Simulation summary

DFT-r2SCAN gives Pd3Au2Zn2 (R-3m, rhombohedral) a reflectance (450 nm) of 53 %, a reflectance (550 nm) of 58 %, a reflectance (633 nm) of 60 % and a reflectance (650 nm) of 60 %.

r2SCAN+rVV10 gives In3Se2S2 (C2/m, monoclinic) a reflectance (450 nm) of 27 %, a reflectance (550 nm) of 20 %, a reflectance (633 nm) of 16 % and a reflectance (650 nm) of 15 %.

DFT-r2SCAN predicts that LaAg2In3 (Immm, orthorhombic) has a reflectance (450 nm) of 59 %, a reflectance (550 nm) of 64 %, a reflectance (633 nm) of 69 % and a reflectance (650 nm) of 69 %.

DFT-r2SCAN gives Pd8ZnSb2 (Immm, orthorhombic) a reflectance (450 nm) of 55 %, a reflectance (550 nm) of 60 %, a reflectance (633 nm) of 63 % and a reflectance (650 nm) of 64 %.

DFT-r2SCAN gives ScCr6Si6 (P6/mmm, hexagonal) a reflectance (450 nm) of 45 %, a reflectance (550 nm) of 49 %, a reflectance (633 nm) of 49 % and a reflectance (650 nm) of 49 %.

r2SCAN+rVV10 gives Li3Ba2CdBi4 (P-4m2, tetragonal) a reflectance (450 nm) of 46 %, a reflectance (550 nm) of 37 %, a reflectance (633 nm) of 33 % and a reflectance (650 nm) of 33 %.

DFT-r2SCAN predicts that Y5Ag2Bi (I4/mcm, tetragonal) has a reflectance (450 nm) of 36 %, a reflectance (550 nm) of 43 %, a reflectance (633 nm) of 51 % and a reflectance (650 nm) of 52 %.

DFT-r2SCAN gives Mg5TiPt6 (Immm, orthorhombic) a reflectance (450 nm) of 57 %, a reflectance (550 nm) of 62 %, a reflectance (633 nm) of 62 % and a reflectance (650 nm) of 63 %.

DFT-r2SCAN gives TiMo8 (I4/mmm, tetragonal) a reflectance (450 nm) of 57 %, a reflectance (550 nm) of 59 %, a reflectance (633 nm) of 59 % and a reflectance (650 nm) of 60 %.

DFT-r2SCAN gives Pt2Cu5 (C2/m) a reflectance (450 nm) of 56 %, a reflectance (550 nm) of 62 %, a reflectance (633 nm) of 65 % and a reflectance (650 nm) of 66 %.

DFT-r2SCAN gives TaNb3In2C2 (P3m1, trigonal) a reflectance (450 nm) of 51 %, a reflectance (550 nm) of 46 %, a reflectance (633 nm) of 46 % and a reflectance (650 nm) of 46 %.

DFT-r2SCAN predicts that RbYbHfF7 (Cmcm, orthorhombic) has a reflectance (450 nm) of 4 %, a reflectance (550 nm) of 5 %, a reflectance (633 nm) of 4 % and a reflectance (650 nm) of 4 %.

DFT-r2SCAN gives LaAu5 (P6/mmm, hexagonal) a reflectance (450 nm) of 45 %, a reflectance (550 nm) of 49 %, a reflectance (633 nm) of 58 % and a reflectance (650 nm) of 59 %.

DFT-r2SCAN predicts that Nb3NiB7 (Cmcm) has a reflectance (450 nm) of 53 %, a reflectance (550 nm) of 58 %, a reflectance (633 nm) of 61 % and a reflectance (650 nm) of 61 %.

DFT-r2SCAN gives Pr3Ag4Sn4 (Immm, orthorhombic) a reflectance (450 nm) of 51 %, a reflectance (550 nm) of 48 %, a reflectance (633 nm) of 47 % and a reflectance (650 nm) of 47 %.

DFT-r2SCAN gives Y2Fe3Ni (R-3m) a reflectance (450 nm) of 52 %, a reflectance (550 nm) of 54 %, a reflectance (633 nm) of 59 % and a reflectance (650 nm) of 60 %.

DFT-r2SCAN predicts that Pt9InGa2 (P4/mmm, tetragonal) has a reflectance (450 nm) of 66 %, a reflectance (550 nm) of 64 %, a reflectance (633 nm) of 62 % and a reflectance (650 nm) of 62 %.

DFT-r2SCAN predicts that HfTaMo (Imma, orthorhombic) has a reflectance (450 nm) of 64 %, a reflectance (550 nm) of 60 %, a reflectance (633 nm) of 59 % and a reflectance (650 nm) of 58 %.

DFT-r2SCAN predicts that SrMgAu2Si (I-4m2) has a reflectance (450 nm) of 61 %, a reflectance (550 nm) of 59 %, a reflectance (633 nm) of 59 % and a reflectance (650 nm) of 58 %.

DFT-r2SCAN gives BaRh6SiSb3 (P-6m2, hexagonal) a reflectance (450 nm) of 53 %, a reflectance (550 nm) of 52 %, a reflectance (633 nm) of 52 % and a reflectance (650 nm) of 52 %.

DFT-r2SCAN predicts that Sr2Rh4GaAs3 (P-4m2) has a reflectance (450 nm) of 46 %, a reflectance (550 nm) of 53 %, a reflectance (633 nm) of 54 % and a reflectance (650 nm) of 55 %.

DFT-r2SCAN gives Mg3GaSn2 (C2/c, monoclinic) a reflectance (450 nm) of 80 %, a reflectance (550 nm) of 77 %, a reflectance (633 nm) of 75 % and a reflectance (650 nm) of 75 %.

DFT-r2SCAN predicts that MgIn3Ga (P-1, triclinic) has a reflectance (450 nm) of 86 %, a reflectance (550 nm) of 85 %, a reflectance (633 nm) of 85 % and a reflectance (650 nm) of 85 %.

DFT-r2SCAN gives Mg6CrS8 (Fm-3m, cubic) a reflectance (450 nm) of 18 %, a reflectance (550 nm) of 13 %, a reflectance (633 nm) of 12 % and a reflectance (650 nm) of 11 %.

DFT-r2SCAN predicts that silver antimony diselenide (R-3m, rhombohedral) has a reflectance (450 nm) of 66 %, a reflectance (550 nm) of 60 %, a reflectance (633 nm) of 62 % and a reflectance (650 nm) of 63 %.

DFT-r2SCAN predicts that TiTaC (P3m1) has a reflectance (450 nm) of 45 %, a reflectance (550 nm) of 48 %, a reflectance (633 nm) of 48 % and a reflectance (650 nm) of 48 %.

DFT-r2SCAN gives Ba3Pd4Zn2In2 (P-3m1, trigonal) a reflectance (450 nm) of 49 %, a reflectance (550 nm) of 57 %, a reflectance (633 nm) of 61 % and a reflectance (650 nm) of 61 %.

DFT-r2SCAN gives PdZnAl3 (Cmce) a reflectance (450 nm) of 75 %, a reflectance (550 nm) of 73 %, a reflectance (633 nm) of 73 % and a reflectance (650 nm) of 72 %.

DFT-r2SCAN gives La2Pt5Ge (Cm) a reflectance (450 nm) of 47 %, a reflectance (550 nm) of 50 %, a reflectance (633 nm) of 53 % and a reflectance (650 nm) of 53 %.

DFT-r2SCAN gives Rh4GaSb (Cmcm, orthorhombic) a reflectance (450 nm) of 59 %, a reflectance (550 nm) of 64 %, a reflectance (633 nm) of 63 % and a reflectance (650 nm) of 63 %.

DFT-r2SCAN gives Mg2Ga7Al2 (P-1, triclinic) a reflectance (450 nm) of 79 %, a reflectance (550 nm) of 78 %, a reflectance (633 nm) of 77 % and a reflectance (650 nm) of 77 %.

r2SCAN+rVV10 predicts that Cs3Tl2I2Br5 (I4/mmm, tetragonal) has a reflectance (450 nm) of 9 %, a reflectance (550 nm) of 13 %, a reflectance (633 nm) of 13 % and a reflectance (650 nm) of 12 %.